Simulation summary

compound & space group & case & method & remark & result \\
\hline
Si₇C₈P & F4̄3m, cubic & - & r²SCAN & - & net magnetic moment 0.00 μB per atom \\
Rb₂SnCl₂F₂ & Pnma, orthorhombic & (011) facet & r²SCAN+rVV10 & - & surface energy 0.31 J/m² \\
Cs₁₅RbSn₈Br₁₂Cl₃₆ & Pmm2, orthorhombic & temperature: 300 & r²SCAN & - & share of the heat-carrying phonons' scattering that is by four-phonon collisions at 300 K by the Boltzmann equation in r2SCAN 21.3 %; free path beyond which half of the heat is carried at 300 K by the Boltzmann equation in r2SCAN 7.7 nm \\
Ti3Cu & Pm-3n & - & r²SCAN & - & root-mean-square Fermi velocity 1.51 10⁵ m/s; plasma frequency along a 2.14 eV; plasma frequency along b 2.14 eV; plasma frequency along c 2.14 eV \\
RuInGa₂ & P2₁/c, monoclinic & temperature: 300, bands: hse06, carriers: holes, doping: 19 & r²SCAN's bands fitted to HSE06's (with spin-orbit coupling) & - & band gap of the bands used, in HSE06 with spin-orbit coupling 0.67 eV \\
Sr₂AuO₃ & C2/m, monoclinic & - & r²SCAN+rVV10 & - & volume 16.0 Å³ per atom \\
SrTcO3 & I4/mcm & - & r²SCAN & - & volume 12.4 Å³ per atom \\
2H-moly disulfide & - & carriers: electrons & a thermal average over PBEsol's bands (fitted to HSE06's, with spin-orbit coupling) & - & electrons' conductivity mass on HSE06's bands 0.688 mₑ \\
ZnPt₃O₇ & R3̄, rhombohedral & - & HSE06 & - & net magnetic moment 0.00 μB per atom \\
Na₃TaNb₂O₆ & P6₃/mmc, hexagonal & (0001) facet & r²SCAN & - & surface energy 1.16 J/m² \\
praseodymium tetraboride & P4/mbm, tetragonal & - & r²SCAN & - & volume 11.0 Å³ per atom \\
BiScTeO₆ & P3̄1c, trigonal & - & r²SCAN & - & lattice thermal conductivity in its best direction at 300 K by the Boltzmann equation in r2SCAN 3.60 W/(m K) \\
Na₂Mg₂Al(PO₄)₃ & Ibca, orthorhombic & - & r²SCAN & - & net magnetic moment 0.00 μB per atom \\
CsHf₃Bi₄As & P6/mmm, hexagonal & - & r²SCAN & - & density 8.88 g/cm³; energy above competing phases 131 meV/atom; cohesive energy 3.92 eV/atom; states at Fermi level 0.31 per eV per atom \\
Ba6LaY(BO3)6 & R-3 & - & r²SCAN & - & volume 14.8 Å³ per atom \\
NiO2 & Fd-3m & (211) surface, no spin & r²SCAN & may be polar & surface energy 1.95 J/m² \\
ScAlF₆ & R3̄, rhombohedral & (101̄4) facet & r²SCAN & - & surface energy 0.98 J/m² \\
CaAl2Si2-type BaMg₂As₂ & - & carriers: holes & full matrix elements in PBEsol, on HSE06's bands & - & hole mobility from full matrix elements 71 cm²/(V s) \\
Cs7Li4TlTa4O16 & P1 & - & r²SCANh & - & density 5.51 g/cm³; energy above competing phases 25 meV/atom \\
cobalt(III) oxide hydroxide & R3m, rhombohedral & - & r²SCAN & - & shear modulus 66 GPa; Young's modulus 173 GPa \\
Pd₅TlTe & P4/mmm, tetragonal & - & r²SCAN+rVV10 & - & volume 17.7 Å³ per atom \\
orthorhombic calcium silicon nitride & - & (102) facet & r²SCAN & - & surface energy 1.80 J/m² \\
half-Heusler TaFeSb & F4̄3m, cubic & temperature: 900, bands: hse06, carriers: holes, doping: 19 & r²SCAN's bands fitted to HSE06's (with spin-orbit coupling) & - & band gap of the bands used, in HSE06 with spin-orbit coupling 1.57 eV \\
MgCrP₂O₇ & P1̄, triclinic & - & r²SCAN+U, from the elastic constants & - & longitudinal sound speed of a polycrystal 7.64 km/s; shear sound speed of a polycrystal 4.25 km/s; Debye temperature from the elastic constants 617 K \\